According to RPBE//rev-vdW-DF2, Al(Me-amd)(C₂H₅)₂* dissociation into Al(Me-amd)(C₂H₅)* and C₂H₅* on Al/Rh-terminated RhAl(110) (Me-amd: N,N'-dimethylacetamidinate) (remark: the reactant is unbound in this method, so this means little; the top lies below the separated reactants or products) has a transition-state energy relative to the adsorbed reactant of -0.02 eV. According to RPBE//rev-vdW-DF2, O atom transfer from adsorbed HCO to the Si-terminated NiSi₂(111) surface, leaving CH* has a transition-state energy relative to the adsorbed reactant of 1.28 eV. At the RPBE//rev-vdW-DF2 level, SiClN(C(CH₃)(NCH₃))(CH₃)* → Me-amd* + SiCl* on the Si-terminated CoSi₂(111) surface (Me-amd: N,N'-dimethylacetamidinate) shows a transition-state energy relative to the adsorbed reactant of 1.27 eV. At the rev-vdW-DF2 level, the reaction HCHO* → CH2* + O* on W(110) (remark: this method missed its lab check) shows a transition-state energy relative to the adsorbed reactant of 0.31 eV and a saddle-point energy with respect to the gaseous reactant of -2.17 eV. According to r²SCAN+rVV10//rev-vdW-DF2, the reaction Me-amd* → CH3NC(CH3)NCH2* + H* on Ru(10-11) (Me-amd: N,N'-dimethylacetamidinate) (remark: the same calculation in rev-vdW-DF2 missed its lab check) has a transition-state energy relative to the adsorbed reactant of 0.66 eV. At the optB88-vdW//rev-vdW-DF2 level, the surface reaction C₂H₅_ads → CH₃CH_ads + H_ads on CoSi(100), Co/Si termination (remark: the same calculation in rev-vdW-DF2 missed its lab check) shows a transition-state energy relative to the adsorbed reactant of 0.50 eV. At the optB88-vdW//rev-vdW-DF2 level, Cl atom transfer from adsorbed SiH₂Cl₂ to the Si-terminated TaSi₂(101̄2) surface, leaving SiH₂Cl* (remark: the same calculation in rev-vdW-DF2 missed its lab check) shows a transition-state energy relative to the adsorbed reactant of 0.29 eV and a saddle-point energy with respect to the gaseous reactant of -0.44 eV. At the optB88-vdW//rev-vdW-DF2 level, the surface reaction BHF_ads → BF_ads + H_ads on single-crystal Pt(111) (remark: the same calculation in rev-vdW-DF2 missed its lab check; the saddle is mainly another motion than the bond's breaking) shows a transition-state energy relative to the adsorbed reactant of 0.07 eV.